Calculated properties

A tungsten substitutional on molybdenum in HfZr2MoC4 [R3m, #160] (1 in 4) was studied in DFT (PBEsol) (remark: doubtful: the cells may differ in a second way, such as a distortion that only some of them made, so their differences needn't come from the stated change), where its energy of substitution equals -0.09 eV.